Computed values

Al2CO [I-42d] by HSE06 with spin-orbit coupling => calculated band gap 2.8 eV
beta-Mg3As2 [P-3m1] by hybrid DFT (HSE06) => calculated band gap 1.5 eV; vs experiment: Mg3As2 (cubic, Ia-3): band gap 2.6 eV
CuMg4Zn12Be2AlTe20 [I-4] by hybrid DFT (HSE06) => calculated band gap 2.3 eV
Tb6Mg22Zr [R3m] by DFT (r2SCAN) (remark: 4f levels left out) => calculated band gap 0.0 eV